First-principles data

Mg10PtBi4 in I4/m
functional: r2SCAN+rVV10
m*_DOS (electrons): 0.11 m0
effective DOS Nc (T = 300 K): 8.9e+17 cm⁻³
energy separation between the two lowest conduction bands: 0.06 eV
effective mass of a hole (m*h): 0.33 m0
valence band DOS mass: 2.3 m0
hole effective density of states (Nv) at 300 K: 8.5e+19 cm⁻³

CaLaCuS3 in Pnma
functional: r²SCAN
electron occupation of the 5d subshell per lanthanum atom: 1.8
electron occupation of the 4f subshell per lanthanum atom: 0.2
barycentre of the filled part of the La 4f band referenced to the valence band edge Ev: -1.84 eV
electron occupation of the 3d subshell per copper atom: 9.7
barycentre of the filled part of the Cu 3d band referenced to the valence band edge Ev: -2.04 eV
electron occupation of the 3p subshell per sulfur atom: 5.0

LiHgI in No. 63
functional: r2SCAN+rVV10
me* along a: 0.27 m0
c-axis electron effective mass: 1.0 m0

RbMn2Cl5 in No. 63
functional: r2SCAN+U+rVV10
magnetization M: 0.00 μ_B/atom